Simulation summary

PBEsol run on AlAs, (10-10) slab, about 14 Å thick finished: electron affinity = 3.96 eV
rev-vdW-DF2 run on WMoSeTe3 (P3m1) finished: lattice constant a = 3.474 Å, lattice constant c = 13.85 Å
SevenNet-0+D3(BJ) (machine-learned potential) run on Hf4ZrS10 (C2/m), sheet, 1 layer finished: formation energy = -1.58 eV/atom
HSE06@PBE run on Al2CTe (R3m), (11-20) surface, 5.5 Å film finished: ionization potential = 4.83 eV
PBE+D3(BJ) run on SnMoSSe3 (Cm), isolated sheet, 1 layer finished: cleavage energy = 0.47 J/m2
HSE06@PBE run on WMoSe4, isolated sheet finished: ionization potential = 5.33 eV
PBEsol run on Sn3GeO8 (Cmmm), neutral antisite Ge on the Sn sublattice (Ge_{Sn}) (site 1 of 2), 48-atom cell, from the pure elements finished: formation energy = 0.40 eV
GFN1-xTB (tight binding) run on SnSi5C6 (Cm) (remark: doubtful) finished: hole mass (harmonic mean over directions) = 0.903 m_e